## TaNb2ReS8 (Imm2)
BEEF-vdW results
density of states within about 0.4 eV of the Fermi level: 0.398 states/eV per atom

## 5H-CaAlSi (P-6m2), Ti atom occupying a Ca lattice site (Ti_Ca) (site 3 of 3), 1 of 15 replaced
DFT (PBEsol) results
substitution energy: 1.13 eV

## Ga2Al2N3P (R3m), neutral vacant N site (Va_N) (site 3 of 3), 32-site supercell, all Δμ = 0 relative to the elemental phases
DFT (LDA) results
remark: doubtful: it includes the strain energy of another functional's geometry
defect formation energy: 4.19 eV

## CuO (cupric oxide) (P4_2/mmc)
TM results
density of states within about 0.4 eV of the Fermi level: 0.567 states/eV per atom